At the r2SCAN ΔSCF on r2SCAN+rVV10 geometries level, an N atom (in C8H19N2Ta; bonded to C and Ta) of the adsorbed product of the step O-H* + O-Ta(NtBu)(NEt2)2* → (O)2Ta(NtBu)(NEt2)* + HNEt2 (earlier: Ta(NtBu)(NEt2)3 binds at O-H and loses NEt2 as HNEt2) on am-InGaZnO$_{4}$ with a surface OH concentration of 6.9 per nm² (coverage 0.86 per nm²) (remark: its lab check passed, but had no case like this; one small patch, and a learned potential made the glass; the surface is metastable, as it has a lower form; the product may have lower forms) shows a binding energy E$_{b}$ of the nitrogen 1s level with respect to the vacuum level of the surface without adsorbates (calibrated to one measured line) of 400.79 eV.
At the HSE06 on r2SCAN+rVV10 geometries level, polar orthorhombic ZrO$_{2}$ (S.G. 29, Pca21), 1.56% O site vacancies, uncompensated ((001) film at -2% biaxial strain, Zr32O63 cell, uniform polarization reversal with oxygen crossing the cation planes, through Pbcm) (remark: not checked against measurements) shows a polarization switching barrier of 137.2 meV per formula unit.
At the r2SCAN+rVV10 level, the band of the antisymmetric Al-N stretch of N bonded to three Al and Hf (3 modes per cell) at the reacting site after the step N-H* + N-Hf(NH2)3* → (N)2Hf(NH2)2* + NH3 (earlier: HfCl4 binds at N-H and loses Cl as HCl, then NH3 replaces the grafted group's Cl with NH2, releasing HCl (three times)) on saturated AlN(10-10) with one Al–NH$_{2}$ bond per topmost Al and one N–H bond per topmost N (0.9 nm² cell) (remark: not checked against measurements; the product may have lower forms) shows a per-cell infrared absorption intensity for light polarized normal to the surface of 150 km/mol.
According to RPBE on r2SCAN geometries, Rh migration by the vacancy mechanism in AuAl2 (Fm-3m) (on Al's site, paired with a vacancy of Al, rich limits set by the pure elements or spontaneous vacancies, ignoring other compounds) (remark: the same calculation in r2SCAN missed its lab check; diffusion in real samples may be far faster) has a Q with thermal equilibrium vacancies (Au-rich limit) of 1.51 eV and a Q with thermal equilibrium vacancies (Al-rich limit) of 2.14 eV.
At the HISS level, F_O in amorphous In-Ga-Zn-O (In:Ga:Zn = 1:1:4) (at an O site originally bonded to Ga at 1.84 Å, Zn at 1.99 Å, In at 2.18 Å, Zn at 2.25 Å) (remark: a learned potential made the glass; not checked against measurements; one site in one model) shows a Fermi level, counted upwards from the conduction band minimum, at which the ion takes two electrons and parts into a neutral O vacancy and a distant ion (charge +1) of 0.25 eV.
According to HSE06 hybrid DFT, a complex of a substitutional B impurity and a substitutional S impurity in cubic diamond (carbon) (charge 0, spin 1/2, about Cs symmetry, nucleus: C with 3 C at 1.51 to 1.54 Å and 1 S at 1.76 Å, 1.76 Å from the atom with the most spin) has a ¹³C Fermi contact term a of 115 MHz, an axial component b of the carbon-13 hyperfine tensor (A∥ = a + 2b) of 6.40 MHz, an atomic spin population (Voronoi partitioning) of 0.061 electrons, a spin-up minus spin-down s occupation in the atom's PAW sphere of 0.015 electrons and an integrated p spin density inside the atomic PAW sphere of 0.032 electrons.
At the RPBE level, P diffusion along the Σ9 (114)[1-10] symmetric tilt grain boundary in bcc Mo (remark: the same calculation in r2SCAN missed its lab check) shows a ΔE for moving the solute from its most stable bulk Mo site to the segregation site (negative = downhill) of -1.92 eV.
According to HSE06 hybrid DFT, a complex of a B-for-Ga substitution and interstitial Be in wurtzite gallium(III) nitride (P6$_{3}$mc, No. 186) (charge +1, spin 1/2, about Cs symmetry, nucleus: Be with 3 N at 1.62 to 1.80 Å, 1 B at 1.89 Å and 3 Ga at 2.38 to 2.54 Å, part of the defect, 1.89 Å from the atom with the most spin) (remark: this charge is never the stable one) has an A$_{iso}$(⁹Be) of 0.47 MHz, a dipolar hyperfine coupling constant T of ⁹Be (A∥ = a$_{iso}$ + 2T) of -0.74 MHz, a beryllium-9 nuclear quadrupole coupling constant (NQCC) of -1.25 MHz, a η$_{EFG}$ of 0.51, an atomic spin population (Voronoi partitioning) of 0.023 electrons and an integrated p spin density inside the atomic PAW sphere of 0.009 electrons.